Simulation summary

AuGa2 (space group Fm-3m) | AM05+SOC | density of states within about 0.2 eV of the Fermi level: 0.314 states/eV per atom | mean Fermi velocity: 10.66 10⁵ m/s
CuSn (space group P63/mmc), on the lattice of AuSn | DFT-LDA | density of states within about 0.2 eV of the Fermi level: 0.413 states/eV per atom | mean Fermi velocity: 10.13 10⁵ m/s
rhombohedral AuSbO2 (space group R-3m, rhombohedral), at 2.5 GPa | DFT (PBEsol) (remark: doubtful) | density of states within about 0.2 eV of the Fermi level: 0.084 states/eV per atom
cubic AuPtCs2O6 (space group Fm-3m, cubic), at 10 GPa | r2SCAN meta-GGA | density of states within about 0.2 eV of the Fermi level: 1.010 states/eV per atom
Ti2Nb3N5 (space group R-3m), +0.5% biaxial strain in the (11-20) plane | DFT (PBE) | density of states within about 0.2 eV of the Fermi level: 0.463 states/eV per atom | energy relative to the unstrained cell: 0.873 meV/atom | mean in-plane stress, positive in tension: 2.636 GPa
rhombohedral Zr5C3Si2 (space group R-3m, rhombohedral), at 6 GPa | DFT (PBE) (remark: doubtful: the average over energy may be far from the value at the Fermi level itself, and can even change the other way) | density of states within about 0.2 eV of the Fermi level: 0.277 states/eV per atom
monoclinic NiPt3Fe2 (space group P2/m, monoclinic) | revTPSS | density of states within about 0.2 eV of the Fermi level: 0.889 states/eV per atom | spin polarisation near the Fermi level: -56.04 % | largest spin moment on one atom: 3.072 μB
monoclinic Ni4SiGe3 (space group Pm, monoclinic), +1% biaxial strain in the (010) plane | DFT (PBEsol) | density of states within about 0.2 eV of the Fermi level: 0.333 states/eV per atom
V5C2N3 (space group R-3m), at 8 GPa | WC | density of states within about 0.2 eV of the Fermi level: 0.611 states/eV per atom
tetragonal BaFe2As2 (space group I4/mmm) | RPBE | density of states within about 0.2 eV of the Fermi level: 0.935 states/eV per atom | largest spin moment on one atom: 2.063 μB; vs experimental value: ordered moment 0.87 μB (for Fe)
hexagonal ReMoSe4 (space group P-6m2, hexagonal) | MS2 | density of states within about 0.2 eV of the Fermi level: 0.608 states/eV per atom | largest spin moment on one atom: 0.022 μB
MgSnSeTe (space group P-6m2), at 1 GPa | r²SCAN+rVV10 | density of states within about 0.2 eV of the Fermi level: 0.507 states/eV per atom
orthorhombic Pb2Si3C2Ge3 (space group Imm2, orthorhombic) | MS2 | density of states within about 0.2 eV of the Fermi level: 0.271 states/eV per atom
trigonal ReWS3Se (space group P3m1, trigonal) | DFT-LDA | density of states within about 0.2 eV of the Fermi level: 0.563 states/eV per atom | spin polarisation near the Fermi level: 4.35 % | largest spin moment on one atom: 0.217 μB
cubic Fe2LaBaO6 (space group Fm-3m, cubic) | DFT (PBE) | density of states within about 0.2 eV of the Fermi level: 0.313 states/eV per atom | spin polarisation near the Fermi level: -46.05 % | largest spin moment on one atom: 2.724 μB
cubic niobium metal (Nb) (space group Im-3m, cubic), at 6 GPa | WC | density of states within about 0.2 eV of the Fermi level: 1.432 states/eV per atom | mean Fermi velocity: 5.920 10⁵ m/s
Nb2CAl MAX phase | DFT (PBEsol) | density of states within about 0.2 eV of the Fermi level: 0.396 states/eV per atom
monoclinic NbTa2Ge3Si3 (space group C2, monoclinic), +1.5% uniaxial strain along [100] | MS2 | density of states within about 0.2 eV of the Fermi level: 0.357 states/eV per atom
1T-titanium diselenide (space group P-3m1, trigonal), at 2 GPa | PBE+D3(BJ) | density of states within about 0.2 eV of the Fermi level: 0.318 states/eV per atom | mean Fermi velocity: 4.465 10⁵ m/s
gamma-iron | DFT (PBE) (remark: not the ground state; doubtful: the run may have ended in a false, metastable or unconverged electronic or spin state) | density of states within about 0.2 eV of the Fermi level: 1.565 states/eV per atom | mean Fermi velocity: 3.641 10⁵ m/s | spin polarisation near the Fermi level: 19.04 % | largest spin moment on one atom: 1.128 μB; vs experimental value: ordered moment 0.7 μB (γ, for Fe, neutron diffraction)
tetragonal NbRuSr2O6 (space group P4/mmm, tetragonal) | DFT (PBE) | density of states within about 0.2 eV of the Fermi level: 0.243 states/eV per atom | largest spin moment on one atom: 0.663 μB
SrHfSb6 (space group Cm) | DFT (PBE) | density of states within about 0.2 eV of the Fermi level: 0.479 states/eV per atom
ZrSn2STe4Se, sheet | DFT (PBE) | density of states within about 0.2 eV of the Fermi level: 0.284 states/eV per atom
CoPt3Al6 (space group P3m1), +2.4% biaxial strain in the (0001) plane | LAK | density of states within about 0.2 eV of the Fermi level: 0.338 states/eV per atom
rhombohedral SnGe (space group R-3m, rhombohedral), -1.5% biaxial strain in the (0001) plane | DFT-LDA (remark: doubtful: the k-mesh, or the interpolation on it, may be too coarse) | density of states within about 0.2 eV of the Fermi level: 0.050 states/eV per atom
monoclinic Sn2Cu3Ni3 (space group Pm, monoclinic) | DFT-LDA | density of states within about 0.2 eV of the Fermi level: 0.480 states/eV per atom
Nb3Au (space group Pm-3n), on the lattice of Nb3Ir | optB88-vdW | density of states within about 0.2 eV of the Fermi level: 1.329 states/eV per atom
monoclinic copper thiophosphate (Cu3PS4) (space group Pm, monoclinic), +0.8% biaxial strain in the (001) plane | DFT-LDA | density of states within about 0.2 eV of the Fermi level: 0.367 states/eV per atom | energy relative to the unstrained cell: 1.241 meV/atom | mean in-plane stress, positive in tension: 1.471 GPa
rhombohedral Sn2CGe (space group R3m, rhombohedral), -1% uniaxial strain along [1-100] | optB88-vdW | density of states within about 0.2 eV of the Fermi level: 0.196 states/eV per atom | mean Fermi velocity: 4.424 10⁵ m/s
monoclinic WTiZrSi6 (space group P2, monoclinic), +1.5% biaxial strain in the (001) plane | WC | density of states within about 0.2 eV of the Fermi level: 0.270 states/eV per atom
BaFe2HfO6 (space group P4/mmm) | DFT (PBEsol) | density of states within about 0.2 eV of the Fermi level: 0.516 states/eV per atom | spin polarisation near the Fermi level: -52.36 % | largest spin moment on one atom: 1.852 μB
tetragonal ruthenium oxide (RuO2) (space group P4_2/mnm, tetragonal), -3.6% biaxial strain in the (001) plane, other dimensions held | DFT (PBE) | density of states within about 0.2 eV of the Fermi level: 0.493 states/eV per atom